compound & symmetry & case & method & remark & result \\
\hline
beta-Si3N4 & P63/m & P on Si's site next to P on Si's site, in its lowest form at each charge & DD-r2SCAN & not checked against measurements & transition level (0/2−) above Ev 5.21 eV; ∂(ε(0/-2) − E_VBM)/∂P 17 meV/GPa; pressure coefficient of the (0/-2) transition level relative to the conduction band, as depth below the CBM -3 meV/GPa \\
Mo & Im3̄m & copper at a substitutional site & PBEsol on r2SCAN geometries & not checked against measurements & Cu defect formation energy (reference: elemental bulk Cu) 1.06 eV \\
Si & Fd3̄m & interstitial Cr at the perfect screw dislocation, Burgers vector 1/2⟨110⟩, line along ⟨110⟩, core structure: glide set, reconstructed with a double period, one defect per 15.4 Å of line & r²SCAN & - & nearest-neighbor distance of Cr in bulk, q = +1 2.47 Å; Löwdin charge of Cr in the bulk, charge state +1 0.72 e; Hirshfeld-projected atomic moment of chromium in the bulk for defect charge +1 3.52 Bohr magnetons \\
α-quartz SiO₂ & P3₂21 & iridium at the silicon position, in its lowest form at each charge & HSE & the supercell may bias an open shell's anisotropy; not checked against measurements & lowest eigenvalue of the elastic dipole tensor in charge state -1, with the Fermi level at the VBM (positive for lattice expansion) -7.3 eV; elastic dipole tensor, middle principal component, q = -1, EF at VBM, positive if the defect expands the lattice 6.3 eV; maximum principal elastic dipole, charge -1, EF − E_VBM = 0 (positive for expansion) 8.8 eV \\
ZnInGaO4 & R3m & Sn on In's site, ordered model, charge +1, no free-carrier scattering, 1e20 defects/cm³, averaged over directions & r2SCAN + T-matrix and Boltzmann transport & this method missed its lab check on dopants that give free carriers; the defect's scattering is probably a little low; the real, disordered material conducts heat much less well & phonon thermal conductivity at 300 K with mean free paths limited to 20 nm by boundary scattering 5.62 W/(m·K); phonon thermal conductivity at 300 K with mean free paths limited to 100 nm by boundary scattering 10.1 W/(m·K); phonon thermal conductivity at 300 K with mean free paths limited to 1000 nm by boundary scattering 17.2 W/(m·K) \\
interstitial H near the interface of Si3N4 on the polar faces of Al0.25Ga0.75N & - & 1.4 Å into the amorphous Si3N4 from interface 1, the metal face, (0001), of Al0.25Ga0.75N against Si3N4, bonded to 1 N at charge +1, bonded to 1 Si at charge -1 & HISS & one site in one model; shallow levels aren't counted; the defect moves or rebonds away from this site & preferred charge state in the p-type limit (Fermi level at the Al₀.₂₅Ga₀.₇₅N VBM) 1 e; stable charge state for the Fermi level at the Al₀.₂₅Ga₀.₇₅N conduction band minimum -1 e \\
m-HfO₂ & - & vacant oxygen site paired with fluorine at the oxygen position, on the O site with 4 Hf neighbours at a mean 2.20 Å and the O site with 3 Hf neighbours at a mean 2.08 Å, net spin 0 μB at charge -1 and 1 μB at charge -2 & HISS & a lower electronic state was found; such values missed their lab check & vertical excitation energy from the defect level to the CBM, initial charge state -2 1.10 eV \\
Cu & Fm3̄m & adsorbed atomic O on the (111) surface, unreconstructed, with the A step (close-packed, with a square microfacet), on the vicinal (557) surface with terraces 12.4 Å wide, one O per 7.6 Å of step, with O at the step, bonded to 2 Cu of the step's edge and 2 Cu of the step's foot & r2SCAN+rVV10 on rescaled PBEsol geometries & not checked against measurements & E − E(most stable terrace site) -0.22 eV \\
gas-phase dissociation BMe(OMe) → BMe + OCH3 & - & - & B2GP-PLYP-D3(BJ)//ωB97X-D3(BJ) & not checked against measurements & bond dissociation energy (BDE) at 0 K 4.78 eV \\
zinc-blende AlP & - & tin at the aluminum position, charge +1, no free-carrier scattering, 1e20 defects/cm³ & r2SCAN + T-matrix and Boltzmann transport & this method missed its lab check on dopants that give free carriers; the defect's scattering is probably a little low & phonon thermal conductivity at 300 K with mean free paths limited to 20 nm by boundary scattering 11.3 W/(m·K); phonon thermal conductivity at 300 K with mean free paths limited to 100 nm by boundary scattering 22.0 W/(m·K); phonon thermal conductivity at 300 K with mean free paths limited to 1000 nm by boundary scattering 33.5 W/(m·K) \\
bare Ir(111) slab & - & Cl atom (in Cl4Ta; bonded to Ta, and to Ir of the surface; one of 3 alike) of the adsorbed product of the step TaCl5 → TaCl4* + Cl*, coverage 0.98 per nm² & r2SCAN ΔSCF on r2SCAN+rVV10 geometries & its lab check passed, but had no case like this; the product may have lower forms & Fermi-referenced Cl 2p3/2 XPS binding energy calibrated to a single measured peak 198.68 eV \\
Ge & Fd3̄m & recoiling Ge atom, bonded to 4 Ge, 144-atom cell at 0 K, kicked along [0.69 1 -0.38], 54° from pointing at a bonded neighbour, on a line that passes 1.3 Å from the Ge atom 4.5 Å ahead, one trajectory after a recoil of 27.1 eV & r2SCAN molecular dynamics & may depend on the cell's size, as an interstitial ended nearer an image of its vacancy & number of Ge lattice sites left unoccupied 1; final N_int + N_off-site + N_antisite 1; number of same-species replacements 4; final PKA displacement 7.2 Å \\
4-atom Au cluster on the bare TiN(100) surface & - & lowest form found, unreacted with the surface & r2SCAN+rVV10 & this method missed its lab check; a larger cell may hold a lower, longer shape & energy per atom relative to the bulk metal 0.74 eV; Eb/n relative to isolated gas-phase atoms (positive = bound) 3.08 eV; energy required to break up into separate 2- and 2-atom clusters on the surface 0.84 eV \\
the Σ41 (540)[001] symmetric tilt grain boundary in fcc Ag & - & - & LAK + Landauer transport & the same calculation in r2SCAN missed its lab check; a lower structure may exist; may depend on the cell's size & RA 0.0715 fΩ m²; average probability of electron reflection 6.08 %; ballistic Landauer conductance per unit area 0.8499 ×10¹⁵ S/m² \\
oxygen-deficient Al-doped rutile TiO₂ (2 Ti-site Al and 1 O vacancy in 16 f.u.) & - & lowest arrangement found, (100) film at +1% biaxial strain, space group P1 & r2SCAN+rVV10 & not checked against measurements; the rutile cell can't hold a distortion that may lower it & O weight at the valence band maximum (VBM) 0.98; Ti contribution to the conduction band minimum 0.95; O contribution to the conduction band minimum 0.05 \\
a-InGaZnO (In:Ga:Zn = 4:2:3) & - & In atom (bonded to 5 O at 2.12 to 2.16 Å) (the lower in coupling of 2 such), defect-free, quenched sample 6 & r²SCAN & such values missed their lab check, which had only other elements; a learned potential made the glass & quadrupole coupling constant C_Q of ¹¹⁵In -126 MHz; EFG asymmetry parameter η 0.21 \\
AlClI(ads) → AlI(ads) + Cl(ads) on NiAl(110) with mixed Al/Ni termination & - & - & r2SCAN+rVV10//rev-vdW-DF2 & the same calculation in rev-vdW-DF2 missed its lab check & activation energy from the adsorbed reactant 0.47 eV \\
gas-phase reaction SbH2F → SbH2 + F & - & - & ωB97M(2)//PBE0-D3(BJ) & - & bond dissociation enthalpy, ΔH_298 422.9 kJ mol⁻¹ \\
fluorinated (101̄0) facet of wurtzite-phase ZnO carrying 11.9 F per square nanometre & - & reaction Zn* + F* + HCl(g) → ZnCl* + HF(g) at a top Zn atom (originally bonded to 4 F and 1 O), 1.34 nm² cell & rev-vdW-DF2//r2SCAN+rVV10 & not checked against measurements; the surface is metastable, as it has a lower form & reaction energy for uptake of the ligand -0.55 eV \\
TiS & P6̄m2 & r2SCAN structure & PBEsol + Boltzmann transport with a constant mean free path & not checked against measurements & orbital magnetoresistance with the field perpendicular to the current (three-axis average, field × mean free path = 100 T nm) 1.1 %; orbital magnetoresistance with the field perpendicular to the current (three-axis average, field × mean free path = 1000 T nm) 69 %; orbital Δρ/ρ (B ∥ I, three-axis average, Bℓ = 100 T nm) 0.13 %; orbital Δρ/ρ (B ∥ I, three-axis average, Bℓ = 1000 T nm) 2.8 % \\
RhSi & P2₁3 & randomly placed Rh atoms on Si sites, 6.2 per 100 lattice sites, or 12% of the Si sites & GGA-PBEsol & - & Fermi-level DOS per atom 0.50 states/(eV atom) \\
an O vacancy with 2 N in place of 2 O beside it near the interface of amorphous HfO2 on amorphous In2O3 & - & 5.4 Å into the amorphous HfO2 from interface 1 & HSE & one site in one model; shallow levels aren't counted; the defect moves or rebonds away from this site; includes a wider rearrangement of the stack & stable charge q between the valence and conduction band edges of a-In₂O₃ 4 e \\
first intermediate in the aqueous cleavage of the Si-C bond of Si(CH2SiH3)(OH)2-CH2SiH3 (a cluster model of SiC or SiCO) by HF & - & 3 further explicit waters, etchant at 1 mol/L, dissociative path; at this point: with the bond broken and nothing in its place & B3LYP-D4/C-PCM & - & Si(central)–C(leaving) bond length 3.869 Å \\
amorphous In-Ga-Zn oxide (In:Ga:Zn = 1:3:2) & - & O vacancy holding two H (charge +1; as one H on metal and a hydroxyl; the missing O was bonded to 2 Ga and 2 Zn; nearest metals Zn at 1.7 Å, Ga at 1.9 Å, Ga at 2.3 Å, Zn at 2.5 Å and Ga at 3.4 Å) & HSE06 on r2SCAN geometries & not checked against measurements; a learned potential made the glass; it may ionize in a larger cell; this form is never the stable one in HSE06 & rms width of the whole ESR spectrum from In, Ga and H hyperfine coupling 61.8 mT; RMS field spread σB of the whole In, Ga and H EPR hyperfine pattern about its center of gravity (largest single-nucleus contribution excluded) 32.6 mT; spin participation number divided by the number of atoms in the cell (N ≈ 170) 0.050 \\